First-principles data

PBEsol+D3(BJ) gives LiBaInSb$_{2}$ [I$\bar{4}$m2, no. 119] (remark: doubtful: it includes the strain energy of another functional's geometry) a ΔE$_{f}$ of -0.66 eV atom⁻¹.